HSE12 gives Sr₂PdAuN (P4/mmm, No. 123) a V/N of 22.5 Å³ per atom.
HSE06 predicts that MoVTe₄ (P6̄m2, No. 187) (uniaxially strained by -1.5% along [11̄00]) has a net magnetization of 0.17 μB per atom.
M08-SO gives Sr₂Bi₂O₇ (Imma, No. 74) (-0.5% (010) biaxial strain) a computed minimum vertical band gap of 4.352 eV.
PET-OMAD-S (machine-learned potential) gives GaAl4PAs4 (Imm2) (at 6 GPa) a V/N of 20.8 Å³ per atom.
PBEsol predicts that CuPt₂Zn (I4̄m2, No. 119) has an electrical resistivity at 300 K of 14.2 μΩ·cm.
HSE12 predicts that Ca3Ag2Zn (P2/m) has a N(E) within ~0.4 eV of EF of 0.586 states/eV per atom.
PBEsol predicts that W₈Hg (I4/mmm, No. 139) (under uniaxial strain of +3.6% in the [001] direction, other dimensions fixed) (remark: without LO-TO splitting) has an ω_max(Γ) of 203 cm^-1.
r2SCAN predicts that In2AlBi3 (Cm) (on the lattice of In2AlSb3) has a N(E) within ~0.2 eV of EF of 0.385 states/eV per atom.
HSE06 gives Fe₄HfSi₃ (P4/mmm, No. 123) (-2% (001) biaxial strain) a V/N of 10.9 Å³ per atom.
HISS gives Ta₂MoN₃ (R32, No. 155) (uniaxially strained by +2% along [0001]) a V/N of 10.4 Å³ per atom.
HSE06 gives Si (silicon) (C2/m, No. 12) a computed minimum vertical band gap of 1.135 eV. In the lab, Si (diamond, Fd-3m) shows a smallest direct gap of 3.4 eV (approximate).
HSE06 predicts that GaSb2BP4 (Pm) has a computed band-gap energy of 1.42 eV.
PET-OMat-S (machine-learned potential) predicts that TaV₂Si₆ (C222, No. 21) has a bulk modulus B0 of 174 GPa.
r2SCAN gives gamma′-Ni3Al (Pm-3m) (+0.8% biaxial strain in the (001) plane) a V/N of 11.0 Å³ per atom.
PBEsol predicts that Mg₂NiCu₃ (R3̄m, No. 166) has a lowest q = 0 optical phonon frequency ν_opt (minus sign if imaginary) of 105.0 cm^-1, a phonon-limited in-plane resistivity ρab at 300 K of 5.808 μΩ·cm, a phonon resistivity ρph parallel to c at T = 300 K of 9.171 μΩ·cm, an electron-phonon coupling strength λ of 0.168 and a mean free path le of conduction electrons at 300 K of 19.63 nm.
GW (G₀W₀@r²SCAN) gives Ga₂Se₂S (Cm, No. 8) a computed band-gap energy of 2.11 eV.
PET-OMAD-S (machine-learned potential) gives CaMgC₂N₄ (P2/m, No. 10) a V/N of 12.4 Å³ per atom.
WC gives BaSrAg2Zn2 (P-3m1) a V/N of 26.0 Å³ per atom.
PBEsol predicts that Nb₄GaSiN₂ (P6̄m2, No. 187) has a lowest q = 0 optical phonon frequency ν_opt (minus sign if imaginary) of 96.34 cm^-1, a phonon-limited in-plane resistivity ρab at 300 K of 24.96 μΩ·cm, a phonon resistivity ρph parallel to c at T = 300 K of 83.20 μΩ·cm, an electron-phonon coupling strength λ of 0.700 and a mean free path le of conduction electrons at 300 K of 4.085 nm.
HSE06 gives Lu₂Mn₃NiGa₄ (C222, No. 21) (remark: not the ground state) a computed band-gap energy of 0.00 eV.
MN15-L predicts that Hf₂Ge (I4/mcm, No. 140) (-2% (001) biaxial strain) has a N(E) within ~0.2 eV of EF of 0.400 states/eV per atom.
LDA (VWN) predicts that K₂RuO₂F (P3̄m1, No. 164) has a net magnetization of 0.09 μB per atom.
MACE-MPA-0 (machine-learned potential) gives Mg₄InGaBi₂N₈ (Pm, No. 6) a bulk modulus B0 of 107 GPa.
PET-OMat-S (machine-learned potential) predicts that Ag2SiSe2Te (Cmc21) has an enthalpy of formation of -0.20 eV per atom.